Computed values

Crystal	System	Method	Remark	Core-level Ir 4f7/2 binding energy (from the Fermi level, calibrated to one measured line) [eV]	Core-level Ir 4f7/2 binding-energy shift (relative to the substrate's own line) [eV]
bare (111)-oriented iridium surface	surface Ir atom (bonded to 9 Ir, and to Si of the adsorbate; 0.1 Å above the adsorbate-free surface's top heavy atom; one of 2 alike) beside the adsorbed product of the step SiMe3* → SiMe2* + Me* (earlier: SiMe3(NMe2) dissociates at its bond to NMe2), coverage = 0.98/nm2	RPBE ΔSCF on r2SCAN+rVV10 geometries	its lab check passed, but had no case like this; the product may have lower forms	60.38	-0.42